DFT results

optB88-vdW//rev-vdW-DF2 gives the reaction Co(tmeda)Cl2* → Co(tmeda)Cl* + Cl* on Si-terminated CoSi2(111) precovered with 8.1 Cl per nm² (1.49 nm² cell, tmeda: tetramethylethylenediamine) (remark: the same calculation in rev-vdW-DF2 missed its lab check on clean surfaces' barriers; the barrier may be far too high, as the path may not begin at the reactant's lowest pose; the surface itself rearranges; the clean surface was searched harder than the layer; only an estimate, as no saddle converged; it binds differently on the clean surface) a change in transition-state energy from the clean surface, with both energies relative to the gas of 3.09 eV.